Q: What does PBE give for Rb2O6IBr in Cm (remark: doubtful: it includes the strain energy of another functional's geometry)?
A: The heat of formation is -0.68 eV atom⁻¹.